| crystal | system | functional | remark | result |
|---|---|---|---|---|
| zincite (ZnO) | antimony dopant on a zinc site | HSE06 + a hydrogenic model with r2SCAN's band mass | the host's gap may be too narrow | transition level above valence band (+1/0) 2.51 eV; transition level below conduction band (+1/0) 0.03 eV |
| reaction Ru(EtCp)(dmpd)* → Ru(CH3C(CH)CHC(CH2)CH3)(EtCp)* + H* on Ru(0001) precovered with 3.8 NH per nm² | 1.59 nm² cell, dmpd: 2,4-dimethylpentadienyl | harmonic transition-state theory on r2SCAN+rVV10//rev-vdW-DF2 | the same calculation in rev-vdW-DF2 missed its lab check on clean surfaces' barriers; any barrier to entering the layer is left out; may be too fast, as any rise to the separated fragments isn't counted | log10 of the reaction probability per collision from the gas (300 °C, if the layer doesn't block it) 0.0 |